Compound, Space group, Case, Theory, Remark, Result
nickel monosilicide, #62, "tungsten substitutional on silicon (W_Si), rich limits from the elemental reference phases or the onset of spontaneous vacancy formation, neglecting secondary compound phases", PBEsol on r²SCAN geometries, not checked against measurements, "solution energy of W under Ni-rich conditions, relative to bulk W 2.12 eV; solution energy of W under Si-rich conditions, relative to bulk W 3.30 eV"
Cu (fcc) sigma-9 (221)[1-10] symmetric tilt boundary containing Pd, -, "replacing copper 3.4 Å from the grain-boundary plane, one solute atom for every 0.77 nm²", r2SCAN meta-GGA, this method missed its lab check, segregation energy relative to a substitutional site in bulk Cu (negative = favorable segregation) -0.01 eV
Cl/W(110) with 4.7 Cl atoms nm⁻² adsorbed on the originally clean surface, -, "removal of one surface atom as W(g), 0.85 nm² supercell", rev-vdW-DF2//r²SCAN+rVV10, not checked against measurements; an upper bound, "removal energy at the easiest site found, with any ligands taken from the surface 9.70 eV"
single Co adatom on Mo(110) covered by one pseudomorphic Pd layer, -, -, transition-state theory on r²SCAN+rVV10, not checked against measurements; the added element's arrangement is assumed, single-path hopping rate in the most favourable direction at 25 °C 2e+06 s⁻¹; single-path hopping rate in the most favourable direction at 100 °C 3.4e+07 s⁻¹; single-path hopping rate in the most favourable direction at 250 °C 8.7e+08 s⁻¹; single-path hopping rate in the most favourable direction at 400 °C 5.3e+09 s⁻¹
amorphous SiO2 surface with an OH density of 4.1 nm⁻², -, "reaction [C2H3O2]* + Ru(C6H6)(chd) → [C2H3O2]Ru(C6H6)* + chd (Ru(C6H6)(chd) = (benzene)(1,3-cyclohexadiene)ruthenium) at a full inhibitor layer of acetic acid (bound by AcOH + OH* → C2H3O2* + H2O; 3.4 per nm²), less one molecule per cell,, surface cell area 1.45 nm²", optB88-vdW//r²SCAN+rVV10, "not checked against measurements; from a constrained structure, not a true saddle; one patch of a glass that a learned potential made; the constraint may raise the top; the slab has a lower form; the true top may be higher", apparent activation energy relative to the separated reactants 2.00 eV; reaction barrier from the adsorbed state 2.93 eV
reaction Ru(tmm)* + O* → Ru(CH2C(CH)CH2)* + OH* on Ru(0001), -, tmm: trimethylenemethane, RPBE//rev-vdW-DF2, -, ΔE‡ from the separately adsorbed reactants 1.44 eV
"Si28B6P4O75 glass (a borophosphosilicate with Si, B and P in the atomic proportions 14:3:2)", -, "one NH3 molecule, at the limiting constriction of one cell, ringed by 7 Si, 1 B, 1 P and 9 O atoms, centre 2.09 Å from the nearest atom of the unperturbed matrix, nearest contact H–O at 2.24 Å", transition-state theory on r²SCAN+rVV10, not checked against measurements; the glass is a bond-switching model; may hold only below about 10^-1 Pa; a lower path may be missing; uncertain by an order of magnitude or more; a real film may be far more permeable, "log10 permeability coefficient (mol m⁻¹ s⁻¹ Pa⁻¹) for that cell at 25 °C, dilute gas -23.1"
Br loss from TaBr3* to give TaBr2* and Br* on the N-terminated (10-11) facet of epsilon-TaN, -, -, optB88-vdW//rev-vdW-DF2, this method puts whole depositions too far uphill, "energy change of the surface reaction, each species adsorbed on its own -0.37 eV"
amorphous InGaZnO4 generated with a cooling rate of 3 K/ps, -, "O atom (bonded to 1 Ga and 2 Zn; 3.48 Å from the defect) at interstitial H (charge -1; as a hydroxyl; nearest metals Ga at 2.4 Å, Zn at 2.5 Å, Ga at 2.5 Å, Zn at 2.7 Å and Zn at 2.8 Å)", r2SCAN meta-GGA, "not checked against measurements; a learned potential made the glass; it may ionize in a larger cell; metals trap two of the electrons, and in HSE06 such forms are almost never as stable as charge +1; includes a lasting rearrangement of the glass; without the cell's charged background, about 0.2 eV higher per unit of positive charge; with the core hole its sign may differ", "initial-state O 1s core-level shift (CLS) from the mean O binding energy in the defect-free film -0.24 eV; O 1s BE shift (initial state only, same atom, defective minus pristine) -0.18 eV"
Li adatom defect on a suspended 1T-SnS2 monolayer, -, -, HSE06 hybrid DFT, "such sites, shapes and spins missed their lab check", "vertical height of Li above the outermost atomic layer of the monolayer, charge state -1 0.87 Å; Bader partial charge on the Li atom, cell charge -1 0.89 e"
amorphous phase of In-Ga-Zn-O with 2:2:1 cation stoichiometry, -, "In atom (bonded to 6 O; to 5 O without the defect; 3.57 Å from the defect) at interstitial H (charge -1; as H on metal; nearest metals In at 1.8 Å, In at 2.1 Å, Ga at 3.3 Å, Zn at 3.4 Å and In at 3.6 Å)", r2SCAN meta-GGA, "not checked against measurements; a learned potential made the glass; usually not the lowest form at this charge; without the cell's charged background, about 0.2 eV higher per unit of positive charge; with the core hole its sign may differ", "initial-state In 1s core-level shift (CLS) from the mean In binding energy in the defect-free film -0.10 eV; In 1s BE shift (initial state only, same atom, defective minus pristine) -0.23 eV"
"1,2,4-triazole adsorbed on bare RuO2(110)", -, "molecular adsorption, coverage 0.85 nm⁻²", r²SCAN+rVV10, this method missed its lab check; the slab's magnetism is unchecked; the slab's magnetism is probably much exaggerated, adsorption energy (negative if bound) -2.17 eV
layered hexagonal (held flat) GaN with B on 25% of the cation sites, -, "stress-free, one quasi-random Ga36B12N48 cell", r2SCAN meta-GGA, not checked against measurements, ΔE relative to wurtzite 326.4 meV per formula unit
AlN(10-10) passivated with one NH2 group per top-layer Al and one H atom per top-layer N, -, "reaction N-AlMe(OiPr)* + NH2 → N-AlMe(OCMe2)* + NH3 (hydrogen abstraction by a radical; following N-H* + AlMe2(OiPr) → N-AlMe(OiPr)* + CH4; the grafted Al is bonded to one N and one NH2 of the surface), cell area 0.93 nm²", HSE06-D3(BJ)//r²SCAN+rVV10, -, "calculated band gap of the thin slab before the reaction step (surface states included) 4.92 eV; highest occupied level of the slab relative to the vacuum level before the reaction -5.89 eV; lowest unoccupied energy level of the starting slab with respect to vacuum -0.97 eV; calculated electronic gap of the thin slab model with its surface states following the reaction and release of any volatile product 2.83 eV; vacuum-referenced highest occupied level of the reacted slab once any volatile product has desorbed -3.98 eV; lowest unoccupied energy level of the product slab with respect to vacuum, without any gaseous by-product -1.15 eV"
CH3C(CH)O on the Al/Rh-terminated (110) surface of RhAl, -, -, r²SCAN+rVV10//rev-vdW-DF2, the same calculation in rev-vdW-DF2 missed its lab check, "formation energy referenced to gas-phase CH4, H2O and H2 2.76 eV"
gaseous Mo(cod)(CO)3, -, "name: tricarbonyl(1,5-cyclooctadiene)molybdenum", ωB97M-V without VV10//ωB97X-D3(BJ), -, magnitude of the dipole moment 5.90 D
ZrCl2⁻ formation by electron attachment to gas-phase ZrCl3 with loss of a neutral chlorine atom, -, -, B2GP-PLYP-D3(BJ)//ωB97X-D3(BJ), not checked against measurements, 0 K thermochemical threshold energy 3.82 eV
H solute at the Σ3 (112)[1-10] STGB in fcc Al, -, solute concentration at the boundary of 1 atom/0.78 nm², DFT (PBEsol), the same calculation in r2SCAN missed its lab check, "solute trapping energy at the most stable trap site relative to an interstitial site in bulk Al, negative if trapped -0.25 eV"
isolated Pt atom on free-standing monolayer 1H-MoS2 containing a tilt grain boundary of misorientation angle 21.8° made of 5- and 7-membered rings with Mo-Mo homoelemental bonds, -, at the highest point of the minimum-energy path through the sheet, r²SCAN+rVV10, -, energy penalty for distorting the sheet 2.19 eV
interstitial H in non-crystalline In-Ga oxide of metal ratio In:Ga = 1:1, -, mean value over the sites, HSE06 hybrid DFT, "a learned potential made the glass; not checked against measurements; leaves out levels buried in the valence band, so may be too shallow; some of its traps are shallow in r2SCAN, and may ionise in a larger cell", "filled Kohn-Sham defect level relative to the conduction band minimum (charge -1, as a hydroxyl beside two trapped electrons) -1.06 eV"
reaction RuCp2* → Ru(cyclo[CCHCHCHCH])(Cp)* + H* on Al-terminated RuAl(100) precovered with 22.3 Ru per nm², -, supercell area of 1.61 nm², optB88-vdW//rev-vdW-DF2, "the same calculation in rev-vdW-DF2 missed its lab check on clean surfaces' barriers; the barrier may be far too high, as the path may not begin at the reactant's lowest pose; the program warned about an electronic state; the search may have missed a lower arrangement of the layer; it binds differently on the clean surface", "transition-state destabilisation relative to the clean surface, both energies referenced to the gas (positive = less stable) -4.59 eV"
N migration toward the interior of Al3Sc at its Al/Sc-terminated (111) facet, -, "from the most stable adsorbed state of N to its most stable absorbed state at depth ≤ 2.15 Å, at 1.1 atoms/nm²", BEEF-vdW + harmonic transition-state theory on rescaled rev-vdW-DF2 geometries and vibrations, not checked against measurements, lg(k/s⁻¹) at 200 °C 7.9; lg(k/s⁻¹) at 300 °C 8.8; lg(k/s⁻¹) at 400 °C 9.4
otherwise H-covered Si(110), -, "reaction GeH3* + H* → GeH2* + H2(g) (elimination from an adsorbed fragment; the group's H leaves with the other site's H) at two bonded surface atoms (Si-GeH3 and Si-H), 1.25 nm² cell", r²SCAN+rVV10, not checked against measurements; the path's product lies well above the lowest, "ΔE_rxn (separated products) 2.37 eV; ΔEr to the adsorbed product state, prior to desorption 2.28 eV; energy required to desorb the gaseous product 0.09 eV"
"slab model of the orthorhombic Pca21 ZrO2 (001) surface (free-standing, 6 cation layers)", -, "polar c axis, 27 Å² surface cell with 2 H2O adsorbed per face and 1 H⁺ moved from the P+ face to the P− face", r²SCAN+rVV10, not checked against measurements, mean cation Bader charge QB in cation layer 1 from the positively polarised surface 2.69 e; mean cation Bader charge QB in cation layer 2 from the positively polarised surface 2.68 e; mean cation Bader charge QB in cation layer 3 from the positively polarised surface 2.68 e; mean cation Bader charge QB in cation layer 4 from the positively polarised surface 2.68 e; mean cation Bader charge QB in cation layer 5 from the positively polarised surface 2.68 e; mean cation Bader charge QB in cation layer 6 from the positively polarised surface 2.69 e